Simulation summary

Gd8InAl7O24 (P-1) was studied in r²SCAN, where its heat of formation equals -3.45 eV/atom. Within r2SCAN+rVV10, the (100) surface of LiPbI3 (P21/m) is found to have a surface formation energy of 0.18 J/m². Within r2SCAN+rVV10, Ti$_{3}$InO (Cmcm, No. 63) is found to have a cell volume per atom of 14.7 A^3/atom. Zr$_{5}$Al$_{3}$ (I4/mcm, No. 140) was studied in r²SCAN, where its spin polarization of the current (negative for minority spin) equals 13 %, its smallest principal plasma frequency equals 1.73 eV, its ω$_{p}$ (maximum over directions) equals 3.05 eV, its resistivity–mean free path product equals 27.6 10⁻¹⁶ Ω m², its ρλ figure of merit along the optimum axis equals 16.7 10⁻¹⁶ Ω m² and its ρλ along the worst axis equals 40.9 10⁻¹⁶ Ω m². MgHfN$_{2}$ (I4$_{1}$/amd, No. 141) was studied in HSE06, where its calculated E$_{g}$ (direct) equals 1.79 eV, its D$_{calc}$ equals 8.59 g/cm3 and its formation energy ΔE$_{cp}$ relative to the most competing phases equals -148 meV per atom. Ni7AsP2 (I4/mmm) was studied in r²SCAN, where its heat of formation equals -0.38 eV/atom. Ag$_{2}$CdGeTe$_{3}$Se (Cm, No. 8) was studied in r²SCAN, where its D$_{calc}$ equals 5.83 g/cm3, its formation energy ΔE$_{cp}$ relative to the most competing phases equals 17 meV per atom and its crystal binding energy relative to isolated atoms equals 2.75 eV/atom. Within r²SCAN, Zr$_{8}$CN$_{2}$ (C2/m, No. 12) is found to have a net magnetic moment μ of 0.00 μ_B/atom. Within r2SCAN+rVV10, MgHgCd$_{2}$Se$_{4}$ (I-42m, No. 121) is found to have a D$_{calc}$ of 5.70 g/cm3, a formation energy ΔE$_{cp}$ relative to the most competing phases of 18 meV per atom and a crystal binding energy relative to isolated atoms of 2.78 eV/atom. YCu$_{6}$O$_{8}$I (Fm-3m, No. 225) was studied in r²SCAN (remark: the magnetic order is undecided), where its net magnetic moment μ equals 0.25 μ_B/atom. Within r²SCAN, Fe$_{3}$Pd$_{4}$ (I4/mmm, No. 139) is found to have a mean formation energy of a set of vacancies of 1.29 eV. Within r²SCAN, ZrAgIn (P-6m2, No. 187) is found to have a cell volume per atom of 20.6 A^3/atom. the ZrSi$_{26}$C$_{27}$(110) surface (F-43m, No. 216) was studied in r²SCAN, where its ionization energy equals 5.63 eV. Within r2SCAN+rVV10, the boron interstitial ($\mathrm{B_{i}}$) in HgSn$_{3}$SbP (P2$_{1}$/m, No. 11) is found to have a binding energy of a single interstitial B atom of -0.90 eV, a volume occupied by a single inserted B atom of -0.5 Å3 and a change in total magnetic moment of the cell on adding one B atom of 0.00 Bohr magnetons. Cu$_{2}$BeGeSe$_{4}$ (I-42m, No. 121) was studied in HSE06, where its calculated bandgap energy equals 0.83 eV. Within r²SCAN, Sr$_{7}$Pa$_{4}$ZrF$_{44}$ (P1, No. 1) is found to have a D$_{calc}$ of 4.66 g/cm3, a formation energy ΔE$_{cp}$ relative to the most competing phases of 45 meV per atom and a crystal binding energy relative to isolated atoms of 5.14 eV/atom. Within RPBE, the (010) surface of Ca2Ni3Ga5 (Ibam) is found to have a RPBE-calculated hydrogen adsorption energy ΔE_H* of -0.12 eV, a RPBE-calculated adsorption energy E$_{ads}$ for CO of -0.878 eV and a difference in adsorption energy (H minus CO) calculated with the RPBE functional of 0.76 eV. Within r²SCAN, Sc$_{2}$Ir$_{6}$B (Fm-3m, No. 225) is found to have a cell volume per atom of 14.3 A^3/atom. AsPO5 (P212121) was studied in an optimally tuned hybrid (PBE-based, with a spin-orbit correction), where its calculated lowest direct band gap minus fundamental band gap from the optimally tuned hybrid equals 0.02 eV. Ba3Pd2Bi7 (Cmmm) was studied in r2SCAN+rVV10, where its D$_{calc}$ equals 9.15 g/cm3, its formation energy ΔE$_{cp}$ relative to the most competing phases equals 42 meV per atom, its crystal binding energy relative to isolated atoms equals 3.46 eV/atom and its DOS(E$_{F}$) equals 0.57 per eV per atom. CaSn$_{3}$ (Pm-3m, No. 221) was studied in r2SCAN+rVV10, where its elongation ratio of the Wulff shape equals 1, its equilibrium morphology flatness equals 1, its Wulff-averaged surface energy equals 0.676 J/m², its formation energy ΔE$_{f}$ for a 5 nm crystallite equals -0.271 eV/atom and its degree of sphericity of the equilibrium crystal habit equals 0.96. Au$_{8}$Sc$_{7}$VS$_{16}$ (C2/m, No. 12) was studied in r2SCANh, where its net magnetic moment μ equals 0.00 μ_B/atom. the RuIn$_{2}$(100) surface (P4/mmm, No. 123) was studied in r²SCAN, where its r2SCAN-calculated fluorine adsorption energy ΔE_F equals -0.659 eV. Within r²SCAN, La$_{2}$Pd$_{2}$Ga (Immm, No. 71) is found to have a shear elastic modulus of 26 GPa and an elastic modulus (E) of 70 GPa. InSbSe (Pnma, No. 62) was studied in rev-vdW-DF2, where its heat of formation equals -0.33 eV/atom. Within r²SCAN, Fe$_{7}$InN$_{2}$ (Fm-3m, No. 225) is found to have a K$_{0}$ of 194 GPa. Within r²SCAN, Bi$_{2}$Mg$_{4}$O$_{9}$ (P1, No. 1) (no spin) is found to have a heat of formation of -2.02 eV/atom. Within r²SCAN, a neutral vacancy on the nitrogen sublattice ($\mathrm{V_{N}}$) in MgZr$_{3}$N$_{4}$ (Pm-3m, No. 221) (N-rich) is found to have a ΔE$_{f}$ of 4.00 eV. Within r²SCAN, ScMn$_{6}$GaGe$_{5}$ (P-6m2, No. 187) is found to have a cell volume per atom of 14.3 A^3/atom. the Al$_{2}$GeSe(110) surface (I-42d, No. 122) was studied in r²SCAN, where its molecular H$_{2}$ adsorption energy (DFT, r2SCAN) equals -0.05 eV. The (210) surface of Mg2Ru5B4 (Pbam) was studied in r²SCAN, where its surface formation energy equals 2.32 J/m². Within r2SCAN+rVV10, the (010) surface of Hg2I3Br (Cm) is found to have a surface formation energy of 0.16 J/m².